Simulation summary

Within harmonic transition-state theory on rev-vdW-DF2, the reaction CH3OH* → CH3O* + H* on Mo(321) precovered with 7.2 Cl per nm² (1.11 nm² cell) (remark: this method missed its lab check on clean surfaces' barriers) is found to have a log10(k$_f$/s⁻¹) at 200 °C of 11.7, a log10(k$_f$/s⁻¹) at 300 °C of 11.9, a log10(k$_f$/s⁻¹) at 400 °C of 12.1 and a log10 k$_b$ (s⁻¹ per site, unit coverages) at 300 °C of 0.5.

Within r2SCAN+rVV10, initially bare Si(111), with adatoms and rest atoms (2×2), after adsorbing 10.4 I per nm² (1.53 nm² cell) (remark: a rebuilt layer, which a real surface needn't reach; from a provisional projection) is found to have an average back-bond ICOHP to Si before surface modification (bonds that stay intact, surface Si that receives 1 added I) of -5.18 eV and an ICOHP_avg,after of retained Si–Si back bonds for surface Si coordinated by 1 added I of -5.51 eV.

Within LAK on r2SCAN geometries, a Ga atom (bonded to 4 O; 3.04 Å from the defect) at interstitial H (charge +1; as a hydroxyl; nearest metals Ga at 2.4 Å, Ga at 2.5 Å, Zn at 2.8 Å, Zn at 2.8 Å and Ga at 3.0 Å) in amorphous ternary oxide containing gallium and zinc in a mole ratio of 1 to 1 (remark: such values missed their lab check; a learned potential made the glass) is found to have a ⁷¹Ga NMR quadrupolar coupling parameter C_Q of 12.3 MHz.

the protonolysis reaction SiBr$_3$Cl(g) + HCl(g) → SiBr$_2$Cl$_2$(g) + HBr(g) was studied in CCSD(T)//ωB97X-D3(BJ) (remark: the same calculation in ωB97M-V missed its lab check on activation energies; its basis overbinds saddles with such heavy atoms, so the barrier is probably too low), where its ΔH‡(298 K) relative to separated reactants on the singlet surface equals 171.1 kJ mol⁻¹.

Fe on Cd's site in Mg3CdTe4 (P-43m) (an ordered alloy) was studied in DD-RSH-CAM (remark: this method missed its lab check), where its maximum stable charge state equals 1 e and its q$_{min}$ (lowest stable charge state) equals 0.00 e.

Within ωB97X-D3(BJ), the gas-phase ligand metathesis Ir(hfac)(CO)2 + AlCl3 → IrCl(CO)2 + Al(hfac)Cl2 (hfac: hexafluoroacetylacetonate) is found to have a r(Ir–O) of the reacting bond in the first reactant of 2.05 Å, an Ir–O Mayer bond order in the first reactant (reacting bond) of 0.88, an Ir Hirshfeld charge (first reactant) of 0.10 e, a second reactant's reacting Al–Cl bond length of 2.07 Å, a Mayer bond order (MBO) of the reactive Al–Cl bond in the second reactant of 1.27 and a q$_{Hirshfeld}$(Al) in reactant 2 of 0.54 e.

the aqueous equilibrium [WO2(HPO4)(OH)(H2O)2]⁻ + H3PO4 ⇌ [WO2(H2PO4)2(OH)(H2O)]⁻ + H2O (ligand, in any protonation state: phosphate) was studied in r2SCAN-D4/SMD//B3LYP-D4 with no outer waters (remark: not checked against measurements, and ωB97M-V/SMD's mean absolute error on binding constants is 9.3 log units), where its log10(K$_{eq}$) at T = 25 °C equals 6.6.

A Hf atom (bonded to 4 F, and to 2 O of the surface) of intact adsorbed HfF4 on hydroxylated m-ZrO$_2$($\bar{1}$11) at a bridging OH coverage of 4.5 nm⁻² (0.75 nm⁻² coverage) was studied in r2SCAN on r2SCAN+rVV10 geometries (remark: a bond of the surface opens), where its initial-state Bader charge of Hf (no core hole) equals 2.74 e, its final-state Bader charge of Hf, including the core-hole charge equals 2.96 e and its gain in QTAIM electron population of the adsorbate due to the core hole (exaggerates the charge transfer) equals 0.38.

Within rev-vdW-DF2//r2SCAN+rVV10, the removal of one surface atom as WF(g) on initially bare W(100), after adsorbing 10.0 F per nm² (0.80 nm² cell) (remark: not checked against measurements; an upper bound; r2SCAN+rVV10's magnetism here may be an artefact) is found to have an E$_{removal}$ (easiest site found, any ligands from the surface) of 8.71 eV.

Within rev-vdW-DF2, the decomposition of surface-bound Ir(CH$_2$CHCH$_2$)$_3$ to surface-bound Ir(CH$_2$CHCH$_2$)$_2$(CH$_2$CHCH) and H on Ir(111) with 7.4 coadsorbed O atoms per nm² (lateral cell area: 1.61 nm²) (remark: this method missed its lab check on clean surfaces' barriers; the barrier may be too low, as DFT didn't follow the whole path) is found to have an activation energy from the adsorbed reactant of 0.88 eV.

A C atom (in C2H4Al; bonded to 2 H, C and Al; one of 2 alike) of the adsorbed product of the step O-AlEt2* → O-Al(CH2CH2)* + C2H6 (earlier: AlEt3 monomer binds at O-H and loses Et as C2H6) on OH-terminated α-cristobalite SiO$_2$(101) bearing 4.9 single Si–OH groups per square nanometer (0.61 nm⁻² coverage) was studied in PBEsol ΔSCF on r2SCAN+rVV10 geometries (remark: not checked against measurements; the product may have lower forms), where its C 1s BE shift from C bound to 2 H, C and Al in gas-phase TEAl equals -0.88 eV.

An O atom (bonded to 2 In and 2 Ga; 3.85 Å from the defect) at an O vacancy holding two H (charge 0; as two H on metals; the missing O was bonded to 1 In and 2 Ga; nearest metals Ga at 2.0 Å, In at 2.0 Å, Ga at 2.4 Å, Ga at 3.0 Å and Ga at 3.2 Å) in amorphous ternary oxide containing indium and gallium in a mole ratio of 1 to 5 was studied in DFT-r2SCAN (remark: not checked against measurements; a learned potential made the glass; with the core hole its sign may differ), where its O 1s binding energy shift in the initial-state approximation, relative to the O mean in the pristine film equals 0.62 eV and its initial-state contribution to the O 1s binding energy shift, referenced to the same atom with no defect present equals -0.02 eV.

The reaction Si-Si + CH3OH → Si-OCH3 + H-Si of one molecule with one Si-Si bond in hydrogenated amorphous silicon carbide (SiC:H) with 42% H (modelled as Si40C44H60) (at one 2.39 Å bond picked for a low transition state, with the attacked Si bonded to 2 C and 2 Si, and the leaving Si to 1 H, 2 C and 1 Si at angles of 98°, 116° and 116° to the bond) was studied in r2SCAN+rVV10 (remark: the glass is a bond-switching model), where its calculated E$_{LUMO}$ − E$_{HOMO}$ at Γ for the starting cell without the molecule equals 2.84 eV, its calculated zone-center band gap of the supercell with the intact molecule next to the reaction site equals 2.78 eV, its calculated zone-center band gap of the transition-state supercell equals 2.50 eV and its calculated band gap E$_g$ of the simulation cell (Γ point, product) equals 2.78 eV.

Within DFT-r2SCAN, vanadium (V, which isn't a vacancy) on Si's site in zinc-blende GeSi (F-43m) is found to have a number of unpaired electrons per defect of charge -1 of 2 and a local magnetic moment on the V atom in charge state -1, within its PAW sphere of 1.96 μB.

gaseous BH(NMe3) (name: hydrido(trimethylamine)boron) was studied in binary-encounter-Bethe (BEB) theory on G0W0 levels//ωB97X-D3(BJ) (remark: not checked against measurements; a ground state's spin is unsure), where its total ionisation cross section σ$_{ion}$ for 50 eV electrons equals 14.3 Å², its total ionisation cross section σ$_{ion}$ for 70 eV electrons equals 14.8 Å², its total ionisation cross section σ$_{ion}$ for 100 eV electrons equals 14.2 Å², its total ionisation cross section σ$_{ion}$ for 200 eV electrons equals 11.0 Å², its total ionisation cross section σ$_{ion}$ for 500 eV electrons equals 6.31 Å² and its total ionisation cross section σ$_{ion}$ for 1000 eV electrons equals 3.80 Å².

Within DFT-HSE06, the zirconium-vacancy pair (ZrLa–VO) in hexagonal La$_2$O$_3$ (P$\bar{3}$m1) (charge 0, spin 1/2, on the O site with 4 La at a mean 2.39 Å, about Cs symmetry, nucleus: La with 7 O at 2.37 to 2.77 Å, 5.04 Å from the atom with the most spin) (remark: hardly checked against measurements for such a metal; this charge is never the stable one; the orbital term is left out, and may be large; the isotropic part lacks core polarization) is found to have a smallest-magnitude principal value of the ¹³⁹La hyperfine tensor of -4.58 MHz, a lanthanum-139 principal hyperfine constant A$_2$ (second largest in magnitude) of -9.56 MHz and a largest-magnitude principal value of the ¹³⁹La hyperfine tensor of -10.9 MHz.

Within DFT-r2SCAN, polar o-ZrO$_2$ co-doped with cation-site La (3.12%) and anion-site H (1.56%) (zero stress, single Zr$_{31}$LaO$_{63}$H SQS, homogeneous polarization switching via Pbcm, O ions crossing the cation planes) (remark: the same calculation in r2SCAN+rVV10 missed its lab check; real films switch at far lower fields) is found to have an ideal coercive field from the steepest point of the switching energy profile, forward of 14.4 MV/cm and an E$_c$ (intrinsic, max. path slope, backward) of 14.4 MV/cm.

Within PBEsol on HSE06 geometries, the tantalum-hydrogen pair (Ta$_{\mathrm{Hf}}$–H$_{\mathrm{i}}$) in HfO$_2$ (Pca2$_1$) (charge -3, spin 1/2, about C1 symmetry, nucleus: H with 1 Ta at 1.79 Å and 2 Hf at 2.04 to 2.22 Å, part of the defect, 1.79 Å from the atom with the most spin) (remark: the electron may be partly the host's own) is found to have an isotropic hyperfine constant a of the ¹H nucleus of -18.7 MHz, a T(¹H) (A∥ = A$_{iso}$ + 2T) of -6.43 MHz and an integrated spin magnetization in the atom's Voronoi volume of 0.069 electrons.

An O atom (bonded to 2 In and 1 Ga; 3.45 Å from the defect) at an O vacancy (charge 0; the missing O was bonded to 1 In and 2 Ga; nearest metals Ga at 1.6 Å, In at 1.7 Å, Ga at 2.2 Å, Zn at 2.9 Å and In at 3.1 Å) in amorphous In-Ga-Zn oxide (In:Ga:Zn = 2:3:1) was studied in HSE06 on r2SCAN geometries (remark: such values missed their lab check; a learned potential made the glass), where its ¹⁷O QCC (C_Q) equals 6.02 MHz.

Within DFT-HSE06, interstitial C near the interface of SiO2 on the polar faces of 4H-SiC (model 3) (1.5 Å into the 4H-SiC from interface 1, the Si face, (0001), of 4H-SiC against SiO2, bonded to 2 C + 1 Si at charge +2, bonded to 1 C + 3 Si at charge -2) (remark: one site in one model; its depth differs with its charge; this method missed its lab check; includes rebonding) is found to have a vertical transition level for charge -2 to -1 above the VBM of 4H-SiC of 2.14 eV, a lattice relaxation energy following the vertical -2 → -1 transition of 0.93 eV and a mass-weighted displacement ΔQ between charge states -1 and -2 of 4.0 amu^½ Å.

Within HSE06 + transition-state theory with r2SCAN prefactors, interstitial H in amorphous In-Sn-Zn-O with an In:Sn:Zn atomic ratio of 4:1:1 (averaged across sites) (remark: a learned potential made the glass; not checked against measurements; leaves out hops that are too fast for the theory, which lowers the mean) is found to have an order of magnitude (log10) of the per-second rate at which the proton moves to another O by its lowest-barrier hop at 400 °C, charge state +1 of 9.1.

Be on Zr's site in Pb2ZrTiO6 (R3m) was studied in DFT-HSE06 (remark: a further charge may be stable), where its maximum stable charge state equals 0.00 e and its q$_{min}$ (lowest stable charge state) equals -2 e.

near-interface oxygen vacancy in a-HfO$_2$/a-Al$_2$O$_3$ (d = 3.0 Å from interface 1 into a-HfO$_2$, local coordination 3 × Hf) was studied in TASK (remark: one site in one model; not converged with the cell's size; a lower structure may be missing; the same calculation in HSE06 missed its lab check), where its +2/0 CTL referenced to the VBM of amorphous HfO$_2$ equals 3.58 eV.

An O atom (bonded to 3 In and 1 Zn at 2.06 to 2.37 Å) in amorphous In-Ga-Zn-O (In:Ga:Zn = 3:1:1) (defect-free, melt-quenched sample 6) was studied in DFT-r2SCAN (remark: such values missed their lab check; a learned potential made the glass), where its ¹⁷O QCC (C_Q) equals 2.68 MHz and its asymmetry η$_Q$ of the quadrupole coupling tensor equals 0.33.

The band of the symmetric N-H stretch of hydrogen-bonded NH2 bonded to Si (mixed with the N-H stretch of weakly hydrogen-bonded NH bonded to two Si; one mode per cell) at the reacting site after the step N-H* + N-Hf(NH2)3* → (N)2Hf(NH2)2* + NH3 (earlier: HfCl4 binds at N-H and loses Cl as HCl, then NH3 replaces the grafted group's Cl with NH2, releasing HCl (three times)) on β-Si$_3$N$_4$(0001) covered with NH$_2$ (6.0 nm⁻²) and NH (6.0 nm⁻²) (A$_{cell}$ = 1.5 nm²) was studied in r2SCAN+rVV10 (remark: the product may have lower forms), where its average bond length for the stretching mode equals 1.017 Å, its longitudinal interatomic force constant (Cartesian IFC) of the bond equals 39.2 eV/Å², its weight of the assigned motion in the band equals 70 % and its length of the H···N hydrogen bond equals 2.13 Å.

Within r2SCAN+rVV10, a C atom (bonded to 3 H and O) of intact adsorbed SiMe3(OMe) on bare, unpassivated (001) surface of the C54 polymorph of TiSi$_2$ (0.64 nm⁻² coverage) (remark: the thin slab distorts; the surface is metastable, as it has a lower form; at best metastable, as a reacted form is lower; a bond of the surface opens) is found to have a bond length d(C-H) of 1.09 Å, a bond length d(C-O) of 1.46 Å and a Δz above the uppermost heavy atom of the adsorbate-free surface of 2.7 Å.

Within PBE0-D3(BJ)/SMD//B3LYP-D4, the aqueous cleavage of the In-O bond of In(OH)F(H2O)-OIn(OH)2(H2O) (a cluster model of In2O3) by HF with H3O⁺ (3 further explicit waters, etchant at 1 mol/L, its parts already together, a path on which the metal first binds the new group) (remark: this method missed its lab check; the change with temperature is unreliable; a structure keeps a stray imaginary mode; the metal has fewer neighbors than in many solids, so may react far more easily than its film; the metal may hold too few waters; ωB97M-V's barriers on metals are below measured ones; forms with a further bridge, which can be much lower, were left out) is found to have a log10 of the per-bond transition state theory rate in s⁻¹ at 80 °C with 1 M preformed etchant complex of 5.0.

Within BEEF-vdW on rev-vdW-DF2 geometries, an ordered monolayer of the sulfonic acid C8H18O3S (R-SO3H → RSO3* + H*, R = octyl, H* on a surface anion) on bare β-Ga2O3(010) (remark: this kind of calculation missed its lab check) is found to have a coverage Γ of lowest E per molecule (tested at 1.46, 2.91 and 4.37) of 1.46 molecules/nm².

An O atom (bonded to 2 In, 1 Ga and 1 Zn; to 1 In, 1 Ga and 1 Zn without the defect; 2.15 Å from the defect) at interstitial H (charge -1; as a hydroxyl; nearest metals Zn at 2.6 Å, Zn at 2.6 Å, In at 2.6 Å, In at 2.6 Å and Ga at 2.7 Å) in amorphous In-Ga-Zn-O (In:Ga:Zn = 5:1:3) was studied in DFT-r2SCAN (remark: such values missed their lab check; a learned potential made the glass; metals trap two of the electrons, and in HSE06 such forms are almost never as stable as charge +1; includes a lasting rearrangement of the glass; the sign means little, as η is near 1), where its ¹⁷O QCC (C_Q) equals -2.91 MHz and its asymmetry η$_Q$ of the quadrupole coupling tensor equals 0.90.

The reaction Ga(CH3)3(g) + H* → Ga(CH3)2* + CH4(g) (exchange with a surface group; the two bonds swap partners) at a surface Ge atom on Ge(110) surface covered with adsorbed hydrogen (lateral cell area of 1.36 nm²) was studied in transition-state theory on rev-vdW-DF2//r2SCAN+rVV10 (remark: not checked against measurements), where its log10(rate/s⁻¹) per free site from the gas at 1 Torr, 300 °C equals -6.1, its log10(rate/s⁻¹) per free site from the gas at 1 Torr, 400 °C equals -5.2, its log10(rate/s⁻¹) per free site from the gas at 1 Torr, 500 °C equals -4.5, its log10 k (s⁻¹) for barrier crossing from the adsorbed state, 300 °C equals 3.2, its log10 k (s⁻¹) for barrier crossing from the adsorbed state, 400 °C equals 4.5 and its log10 k (s⁻¹) for barrier crossing from the adsorbed state, 500 °C equals 5.4.

Within r2SCAN+rVV10, the etch step *InF + HF(g) → *InF-F + H (on 1 As) (HF splitting its H-F bond; once the site has reacted with 1 HF) on bare In0.5Ga0.5As(110) (1.46 nm² cell) (remark: the alloy is an ordered stand-in; the saddle covers only a later part of the step) is found to have a ZPE correction to E$_a$ (adsorbed state → TS) of -0.13 eV and a ZPE correction to the transition-state energy relative to the separated reactants of -0.08 eV.

N trapped at a vacancy of Si in WSi2 (I4/mmm) was studied in RPBE on rescaled r2SCAN geometries (remark: not checked against measurements), where its log10 of the vacancy-to-host-atom ratio at which half of the nitrogen is trapped at 100 °C equals -19.9, its log10 of the vacancy-to-host-atom ratio at which half of the nitrogen is trapped at 400 °C equals -11.1 and its log10 of the vacancy-to-host-atom ratio at which half of the nitrogen is trapped at 800 °C equals -7.1.